Task: estimate the rev-vdW-DF2 result for monoclinic Ge3O8Sn5 [Cm].
Answer: lattice constant a 4.982 Å, lattice constant b 4.610 Å, lattice constant c 23.52 Å, density 5.776 g/cm³, mean distance to the nearest neighbour 2.068 Å and β of the conventional cell 90.11 °

Task: estimate the PBE+U result for hexagonal Eu2Ga3Ni [P63/mmc].
Answer: lattice constant a 5.793 Å and lattice constant c 8.560 Å

Measurements on SiO2 (low-temperature quartz, P3121) at ambient pressure find a density of 2.649 g/cm³. Measurements on SiO2 (quartz, P3121) at ambient pressure find a = 4.903, c = 5.393 Å.
Q: What does GGA-PBE give for α-quartz silica (at 10 GPa)?
A: The lattice constant a is 4.671 Å, the lattice constant c is 5.267 Å, the density is 3.008 g/cm³, the mean distance to the nearest neighbour is 1.615 Å, the shortest distance from O to its first shell of neighbours is 1.615 Å and the longest distance from O to its first shell of neighbours is 1.624 Å.

Task: estimate the PBE+D3(BJ) result for trigonal S4SnV [P-3m1] (+1% uniaxial strain along [1-100]).
Answer: lattice constant a 3.501 Å, lattice constant c 11.20 Å, density 4.188 g/cm³, mean distance to the nearest neighbour 2.471 Å, shortest distance from V to its first shell of neighbours 2.411 Å and longest distance from V to its first shell of neighbours 2.422 Å

Task: estimate the GGA-PBE result for NiAg [R-3m] (+2% biaxial strain in the (11-20) plane).
Answer: lattice constant a 2.772 Å, lattice constant c 13.48 Å, density 9.417 g/cm³, mean distance to the nearest neighbour 2.700 Å, shortest distance from Ag to its first shell of neighbours 2.700 Å and longest distance from Ag to its first shell of neighbours 2.772 Å

Task: estimate the r²SCAN result for trigonal SSeZn2 [P3m1].
Answer: lattice constant a 3.906 Å, lattice constant c 25.57 Å, density 4.755 g/cm³, mean distance to the nearest neighbour 2.371 Å and shortest distance from Zn to another atom 2.329 Å

Task: estimate the GGA-PBE result for orthorhombic C4MnRu11 [Amm2].
Answer: lattice constant a 15.19 Å, lattice constant b 2.757 Å and lattice constant c 8.932 Å

Experiment gives CoPt (P4/mmm) at ambient pressure a density of 15.5 g/cm³ (permanent magnet grade).
Task: estimate the GGA-PBEsol result for Bh CoPt (at 8 GPa).
Answer: lattice constant a 2.655 Å, lattice constant c 4.160 Å, density 16.61 g/cm³, mean distance to the nearest neighbour 2.584 Å, shortest distance from Co to its first shell of neighbours 2.584 Å and longest distance from Co to its first shell of neighbours 2.655 Å

Q: What does r²SCAN give for tetragonal Ru2TaV [P4/mmm] (-2.25% biaxial strain in the (001) plane)?
A: The lattice constant a is 2.877 Å, the lattice constant c is 6.910 Å, the density is 12.60 g/cm³, the mean distance to the nearest neighbour is 2.600 Å, the shortest distance from Ru to its first shell of neighbours is 2.526 Å and the strain normal to the (001) plane is 2.554 %.

Task: estimate the r2SCAN+D3(BJ) result for monoclinic molybdenum sulfide selenide (MoSeS) [C2/m] (-2% biaxial strain in the (100) plane).
Answer: lattice constant a 26.23 Å, lattice constant b 3.170 Å, lattice constant c 5.479 Å, density 6.147 g/cm³, mean distance to the nearest neighbour 2.426 Å and shortest distance from Mo to its first shell of neighbours 2.381 Å

Q: What does GGA-PBE give for rhombohedral CeGa2O6Pb [R32] (-1.5% uniaxial strain along [0001])?
A: The lattice constant a is 5.601 Å, the lattice constant c is 13.26 Å, the density is 8.059 g/cm³, the mean distance to the nearest neighbour is 2.072 Å, the shortest distance from Ga to its first shell of neighbours is 1.978 Å and the longest distance from Ga to its first shell of neighbours is 2.049 Å.

In experiments on unstrained CrLiS2 (ordered NiAs type, P-3m1), the density is 3.26 g/cm³ (X-ray density, X-ray diffraction).
Q: What does GGA-PBEsol give for monoclinic CrLiS2 [C2/m] (+1% uniaxial strain along [001])?
A: The lattice constant a is 5.807 Å, the lattice constant b is 3.438 Å, the lattice constant c is 6.017 Å, the density is 3.403 g/cm³, the mean distance to the nearest neighbour is 2.421 Å and the shortest distance from Li to its first shell of neighbours is 2.550 Å.